At the LDA level, Ta2V3Cr in R-3m, #166 (remark: doubtful: it includes the strain energy of another functional's geometry) shows an energy of formation of -0.13 eV per atom.

According to LDA, Ca2PtO4 in Imma (remark: doubtful: it includes the strain energy of another functional's geometry) has an energy of formation of -2.27 eV per atom.

According to rSCAN, chalcopyrite AuInTe2 (remark: doubtful: it includes the strain energy of another functional's geometry) has an energy of formation of -0.30 eV per atom.

At the GGA-PBEsol level, IrNi2Ge4 in R-3m, #166 shows an energy of formation of -0.28 eV per atom.

According to optB88-vdW, YVN2 in P63/mmc has an energy of formation of -1.49 eV per atom.

According to mBEEF, AgHSe in Aem2, #39 (remark: doubtful: it includes the strain energy of another functional's geometry) has an energy of formation of -0.06 eV per atom.

According to GGA-PBEsol, LaScO3 in P63/mmc has an energy of formation of -3.52 eV per atom.

According to TM, TaPt2SSe5 in P3m1, #156 (remark: doubtful: it includes the strain energy of another functional's geometry) has an energy of formation of -0.50 eV per atom.